[r²SCAN] LaRh5 in Imma, no. 74: colour CIELAB (L*) = 86, colour CIELAB (a*) = -2, colour CIELAB (b*) = 4, colour CIELAB (C*) = 5
[r²SCAN] Cs2KIn3F12 in R-3m, no. 166: mean Bader basin volume (Cs) = 40.2 Å³, mean Bader basin volume (K) = 20.1 Å³, mean Bader basin volume (In) = 11.2 Å³, mean Bader basin volume (F) = 17.5 Å³
[r²SCAN] WFePd14 in P4/mmm, no. 123: formation energy = -0.1 eV per atom
[r²SCAN] CaAu2GaAl in I-4m2: resistivity times mean free path along worst axis = 15.1 ×10⁻¹⁶ Ω m²
[r²SCAN] FeNiPd4 in C2/m, no. 12: elastic constant (C11) = 311 GPa, elastic constant (C12) = 104 GPa, elastic constant (C13) = 142 GPa, elastic constant (C22) = 282 GPa, elastic constant (C23) = 144 GPa, elastic constant (C33) = 239 GPa
[r²SCAN] GaSn5 in Cmmm, no. 65: electrons per atom (filled shells, Ga 4s) = 1.5, band centre from the Fermi level (filled shells, Ga 4s) = -5.24 eV, electrons per atom (filled shells, Ga 4p) = 1.8, band centre from the Fermi level (filled shells, Ga 4p) = -4.13 eV, electrons per atom (filled shells, Sn 5s) = 1.6, band centre from the Fermi level (filled shells, Sn 5s) = -6.50 eV
[r²SCAN] BaPt4Si4 in I4/m, no. 87: states at Fermi level with spin-orbit coupling = 0.22 per eV per atom
[r²SCAN+U] ScCrV2O6 in P1, no. 1: elastic constant (C44) = 108 GPa, elastic constant (C55) = 90.4 GPa, elastic constant (C66) = 91.6 GPa, elastic constant (C14) = 3.0 GPa, elastic constant (C15) = 7.9 GPa, elastic constant (C16) = -13.0 GPa